Simulation summary

According to revTPSS, TiRu3Ge2 (titanium ruthenium germanide) (P-3m1, #164) has a density of 10.12 g/cm³ and a states at Fermi level of 0.08 per eV per atom.
At the r2SCAN+rVV10 level, Mg3Cd2Sc10Zr2Te21Se3 (P3m1) (no spin) shows a density of 5.04 g/cm³ and a cohesive energy of 4.24 eV/atom.
According to r2SCAN+rVV10, rock-salt calcium selenide has a density of 3.84 g/cm³, an energy above competing phases of -394 meV/atom and a cohesive energy of 4.79 eV/atom. Experiment gives CaSe (Fm-3m) a density of 3.77 g/cm³ (B1) and a cohesive energy of 185 kcal/mol, or 4.01 eV per atom (six-coordinate structure).
According to r²SCAN, MnAuSn (F-43m) has a density of 9.64 g/cm³, an energy above competing phases of -28 meV/atom, a cohesive energy of 3.56 eV/atom and a states at Fermi level of 0.28 per eV per atom.
According to r²SCAN, NiSc6S6 (nickel scandium sulfide) (R-3, #148) has a density of 3.47 g/cm³, an energy above competing phases of 96 meV/atom, a cohesive energy of 5.46 eV/atom and a states at Fermi level of 0.32 per eV per atom.
According to r²SCAN, Nb2Re4Ni6P11S2 (R3m, #160) has a density of 7.90 g/cm³, an energy above competing phases of 90 meV/atom, a cohesive energy of 5.10 eV/atom and a states at Fermi level of 0.42 per eV per atom.
According to r²SCAN, Cs5In(CN2)3 (P1, #1) has a density of 3.92 g/cm³, an energy above competing phases of 17 meV/atom and a cohesive energy of 4.29 eV/atom.
According to r²SCAN, La4ON (P4/nmm, #129) has a density of 6.59 g/cm³, an energy above competing phases of 42 meV/atom, a cohesive energy of 5.43 eV/atom and a states at Fermi level of 0.46 per eV per atom.
According to r²SCAN, Ba2La8Al2O2N3 (P4/mmm) has a density of 5.89 g/cm³, an energy above competing phases of 180 meV/atom, a cohesive energy of 4.94 eV/atom and a states at Fermi level of 0.49 per eV per atom.
At the r²SCAN level, europium borate (EuBO3) (R-3c, #167) shows a density of 5.53 g/cm³, an energy above competing phases of 62 meV/atom and a cohesive energy of 6.34 eV/atom.
At the r²SCAN level, the Ti-Co-Ni compound TiCo2Ni (P4/mmm, #123) shows a density of 8.06 g/cm³, an energy above competing phases of 22 meV/atom, a cohesive energy of 4.97 eV/atom and a states at Fermi level of 0.53 per eV per atom.
At the LDA level, the Li-Ca-Os compound LiCa2Os3 (P6_3/mmc, #194) shows a density of 10.64 g/cm³, an energy above competing phases of 39 meV/atom and a states at Fermi level of 0.36 per eV per atom.
According to r²SCAN, SrLaInS4 (strontium lanthanum indium sulfide) (Pnma, #62) has a density of 4.55 g/cm³, an energy above competing phases of 43 meV/atom and a cohesive energy of 4.71 eV/atom.
According to r2SCAN+U, BaCaFe2O5 (P4/mmm) has a density of 5.34 g/cm³ and an energy above competing phases of 6 meV/atom.
According to MS2, PtCuBe2 (Fm-3m) has a density of 11.03 g/cm³ and a states at Fermi level of 0.30 per eV per atom.
At the r2SCAN+rVV10 level, tetragonal diplatinum silicide shows a density of 15.13 g/cm³, an energy above competing phases of -74 meV/atom, a cohesive energy of 6.44 eV/atom and a states at Fermi level of 0.23 per eV per atom. Experimentally, it has a density of 16.268 g/cm³ (X-ray).
According to r²SCAN, Ca2C3 (calcium carbide) (C2/m, #12) has a density of 2.65 g/cm³, an energy above competing phases of -147 meV/atom and a cohesive energy of 5.68 eV/atom.
At the r²SCAN level, CuAsTe (P-3m1, #164) shows a density of 5.91 g/cm³, an energy above competing phases of 51 meV/atom, a cohesive energy of 3.03 eV/atom and a states at Fermi level of 0.31 per eV per atom.
At the r²SCAN level, Li8Hf3TiN8 (lithium hafnium titanium nitride) (P3m1, #156) shows a density of 6.48 g/cm³, an energy above competing phases of 18 meV/atom and a cohesive energy of 5.05 eV/atom.
At the r²SCAN level, Ta2Nb3Te4 (tantalum niobium telluride) (C2/m, #12) shows a density of 8.89 g/cm³, an energy above competing phases of 78 meV/atom, a cohesive energy of 5.28 eV/atom and a states at Fermi level of 0.23 per eV per atom.
According to GGA-PBEsol, the Ti-Ni-Zn compound TiNi3Zn4 (R-3m, #166) has a density of 8.14 g/cm³, an energy above competing phases of 136 meV/atom and a states at Fermi level of 0.75 per eV per atom.
At the r2SCAN+rVV10 level, Rb4Sc3O6 (rubidium scandium oxide) (P-3m1, #164) shows a density of 4.37 g/cm³, an energy above competing phases of 94 meV/atom, a cohesive energy of 5.23 eV/atom and a states at Fermi level of 0.17 per eV per atom.
At the r2SCAN+rVV10 level, Cs3Hf12N16 (cesium hafnium nitride) (R-3m, #166) shows a density of 10.05 g/cm³, an energy above competing phases of 16 meV/atom, a cohesive energy of 6.88 eV/atom and a states at Fermi level of 0.16 per eV per atom.
According to r²SCAN, Y10Ge5Sb (Amm2) has a density of 5.57 g/cm³, an energy above competing phases of 7 meV/atom, a cohesive energy of 4.90 eV/atom and a states at Fermi level of 0.55 per eV per atom.
At the r²SCAN level, Y2HfSnW2O12 (Pc, #7) shows a density of 7.77 g/cm³ and a cohesive energy of 6.67 eV/atom.
According to r2SCAN+rVV10, TlHf2Se4 (thallium hafnium selenide) (Cmcm, #63) has a density of 7.28 g/cm³, an energy above competing phases of 98 meV/atom, a cohesive energy of 5.02 eV/atom and a states at Fermi level of 0.40 per eV per atom.
At the r²SCAN level, MgTaCN (P4/mmm, #123) shows a density of 9.09 g/cm³, an energy above competing phases of 128 meV/atom, a cohesive energy of 6.29 eV/atom and a states at Fermi level of 0.06 per eV per atom.
According to r²SCAN, KMo3O6 (P-1) has a density of 4.86 g/cm³, a cohesive energy of 5.54 eV/atom and a states at Fermi level of 0.131 per eV per atom.
At the r²SCAN level, Sc2Ti2C3 (scandium titanium carbide) (C2/m, #12) shows a density of 4.05 g/cm³, an energy above competing phases of 50 meV/atom, a cohesive energy of 6.51 eV/atom and a states at Fermi level of 0.43 per eV per atom.
At the r²SCAN level, ThP2 (thorium phosphide) (Pnma, #62) shows a density of 7.39 g/cm³, a cohesive energy of 5.48 eV/atom and a states at Fermi level of 0.11 per eV per atom.
According to r²SCAN, K2BiPaO6 (potassium bismuth protactinium oxide) (P23, #195) has a density of 5.63 g/cm³, an energy above competing phases of 80 meV/atom and a cohesive energy of 4.99 eV/atom.
At the r²SCAN level, V3Al3B12H (P-62m) (no spin) shows a density of 4.04 g/cm³ and a states at Fermi level of 0.247 per eV per atom.